First-principles data

[DD-PBE0 on HSE06 geometries] α-quartz SiO2 (P3221), interstitial O next to interstitial O, charge 0, spin 1, about C1 symmetry, nucleus: O with 2 Si at 1.62 to 1.63 Å, 3.48 Å from the atom with the most spin: isotropic ¹⁷O hyperfine coupling a = -1.94 MHz, axial ¹⁷O hyperfine coupling b (A∥ = a + 2b) = -1.22 MHz, quadrupole coupling eQVzz/h of ¹⁷O = -5.92 MHz, net spin on the atom (in its Voronoi cell) = 0.010 electrons
[PBEsol on HSE06 geometries] theta-Al2O3, point defect V_{Al}, charge 0, spin 3/2, on the Al site with 4 O at a mean 1.77 Å, about C2 symmetry, nucleus: O with 2 Al at 1.90 Å, with the most spin, mean of 2 alike (remark: the ground state is unsure): isotropic ¹⁷O hyperfine coupling a = -9.67 MHz, axial ¹⁷O hyperfine coupling b (A∥ = a + 2b) = -36.8 MHz, quadrupole coupling eQVzz/h of ¹⁷O = -12.5 MHz, net spin on the atom (in its Voronoi cell) = 0.762 electrons
[DD-PBE0 on HSE06 geometries] monoclinic HfO2 (P21/c), point defect Mn_{Hf}, charge +1, spin 2, about C1 symmetry, nucleus: O with 1 Mn at 1.84 Å and 2 Hf at 2.09 to 2.15 Å, 1.84 Å from the atom with the most spin (remark: the ground state is unsure): isotropic ¹⁷O hyperfine coupling a = 0.72 MHz, axial ¹⁷O hyperfine coupling b (A∥ = a + 2b) = 3.59 MHz, quadrupole coupling eQVzz/h of ¹⁷O = -4.91 MHz, net spin on the atom (in its Voronoi cell) = 0.024 electrons